Calculated properties

LAK on r2SCAN geometries predicts that an O atom (bonded to 2 In, 1 Ga and 1 Zn; 2.77 Å from the defect) at an O vacancy holding one H (charge +1; as H on metal; the missing O was bonded to 3 In; nearest metals In at 2.0 Å, In at 2.1 Å, In at 2.3 Å, Zn at 3.1 Å and In at 3.1 Å) in amorphous InGaZnO4 (remark: such values missed their lab check; a learned potential made the glass) has a ¹⁷O C_Q of -1.96 MHz.